Within r2SCAN+SOC, LaZnRhGe₂ (I4̄m2) is found to have an electronic density of states near the Fermi level (within about 0.4 eV) of 0.508 states/eV per atom.
Within DFT (LDA), W2FeB2 (P4/mbm) is found to have an electronic density of states near the Fermi level (within about 0.4 eV) of 0.583 states/eV per atom, a spin polarization P close to the Fermi level of -34.83 % and a maximum site-projected spin moment of 1.395 μ_B.
Pd₆InSb (I4/mmm) was studied in optB86b-vdW, where its electronic density of states near the Fermi level (within about 0.4 eV) equals 0.536 states/eV per atom.
Within rVV10, substitutional Ir on the Ti site (Ir_Ti) in 1T-titanium(IV) telluride (P3̄m1) (1 in 9) is found to have an electronic density of states near the Fermi level (within about 0.4 eV) of 0.501 states/eV per atom.
Ge substituting for Si in TaMn2Si (Fm-3m) (1 in 8) was studied in HSE12 (remark: doubtful: the cells may be in different spin or electronic states, so their differences needn't come from the stated change), where its electronic density of states near the Fermi level (within about 0.4 eV) equals 0.147 states/eV per atom and its maximum site-projected spin moment equals 0.755 μ_B.
Substitutional Bi on the Se site (Bi_Se) (site 4 of 4) in Pt₄SSe₄Te₃ (P1) (1 in 8) was studied in rev-vdW-DF2 (remark: doubtful: the average over energy may be far from the value at the Fermi level itself, and can even change the other way), where its electronic density of states near the Fermi level (within about 0.4 eV) equals 0.347 states/eV per atom.
Substitutional F on the O site (F_O) in Ra₂LaMoO₆ (I4/mmm) (1 in 18) was studied in DFT-r2SCAN, where its electronic density of states near the Fermi level (within about 0.4 eV) equals 0.491 states/eV per atom.
Substitutional Ga on the In site (Ga_In) (site 1 of 2) in indium monoantimonide-IV (Cmcm) (1 in 12) was studied in DFT-r2SCAN (remark: doubtful), where its electronic density of states near the Fermi level (within about 0.4 eV) equals 0.311 states/eV per atom.
Within OFR2, Ag substituting for Ta in TaIrSi (Pnma) (12.5% Ag) is found to have an electronic density of states near the Fermi level (within about 0.4 eV) of 0.404 states/eV per atom.
Neutral interstitial C (Cᵢ) in CaCu₁₂ (C2/m) (26-atom cell) was studied in r2SCAN+D4, where its electronic density of states near the Fermi level (within about 0.4 eV) equals 0.324 states/eV per atom.
Neutral interstitial Ba (Baᵢ) in Ba₄ZnAl (P4/mmm) (24-atom cell) was studied in optB86b-vdW, where its electronic density of states near the Fermi level (within about 0.4 eV) equals 1.075 states/eV per atom.
Within r2SCAN+rVV10+SOC, neutral interstitial C (Cᵢ) in PdNi₃In₆ (P3m1) (30-atom cell) is found to have an electronic density of states near the Fermi level (within about 0.4 eV) of 0.307 states/eV per atom.